Calculated properties

amorphous InGaZnO4 (a-InGaZnO4), O atom (bonded to 1 In, 1 Ga and 1 Zn; 2.70 Å from the defect) at an O vacancy holding one H (charge +1; as H on metal; the missing O was bonded to 3 In and 1 Ga; nearest metals In at 1.9 Å, In at 2.1 Å, Ga at 2.4 Å, In at 2.4 Å and Ga at 3.3 Å)
functional: HSE06 on r²SCAN geometries
remark: such values missed their lab check; a learned potential made the glass; includes a lasting rearrangement of the glass; the sign means little, as η is near 1
nuclear quadrupole coupling constant C_Q of ¹⁷O: 4.97 MHz